Computed values

NiAu8 in I4/mmm | EAM (force field) | C44: 48.67 GPa | ν_VRH: 0.410 | longitudinal sound velocity v_l (polycrystalline): 3.389 km s⁻¹ | transverse acoustic velocity v_T in polycrystalline form: 1.326 km s⁻¹ | Debye temperature (elastic): 176.3 K
ordered Mg0.5Cd0.5S in R3m, +1.5% biaxial strain in the (0001) plane, other dimensions held | CHGNet 0.3.0 (machine-learned potential) | strain-induced change in total energy: 3.332 meV per atom | average in-plane stress (σ_xx + σ_yy)/2 (tensile > 0): 1.402 GPa
La3Tl3S3TeSe2 in Cm, +3.6% shear strain between [100] and [010] | DD-r2SCANH | theoretical direct gap E_g,dir: 2.834 eV
InAlTe3 in P2_1/m, +3.6% shear strain between [010] and [001] | rVV10 | theoretical direct gap E_g,dir: 0.425 eV